DFT results

trigonal Ra3Bi2MgO9 (P-3m1) was studied in r²SCAN, where its interband ε_2 at 0.5 eV equals 2.4, its interband ε_2 at 0.75 eV equals 2.2, its interband ε_2 at 1 eV equals 2.1, its interband ε_2 at 1.25 eV equals 2.0, its interband ε_2 at 1.5 eV equals 2.0 and its interband ε_2 at 2 eV equals 1.7.

Within r2SCAN+rVV10 shifted to the HSE06 gap, orthorhombic GaCl2F (Pnna) is found to have a direct optical absorption onset E_onset at 1 μm⁻¹ of 5.54 eV, a calculated absorption onset relative to the band gap of 0.17 eV, a direct optical absorption onset E_onset at 10 μm⁻¹ of 6.44 eV, an optical absorption coefficient for vertical transitions at a wavelength of 589 nm of 0.00 per μm and a η_max of an ideal 0.5 μm thick solar cell (direct transitions only) of 0.0 %.

SrO2 (C2/c) was studied in r²SCAN, where its O NQCC (absolute value) equals 18.5 MHz and its max. NQR freq. (O) equals 5.53 MHz.

Na2HgSe2 (I4/mmm) was studied in r2SCAN+rVV10 shifted to the HSE06 gap, where its calculated absorption onset relative to the band gap equals 0.56 eV, its direct optical absorption onset E_onset at 10 μm⁻¹ equals 3.90 eV, its optical absorption coefficient for vertical transitions at a wavelength of 589 nm equals 0.00 per μm and its η_max of an ideal 0.5 μm thick solar cell (direct transitions only) equals 9.5 %.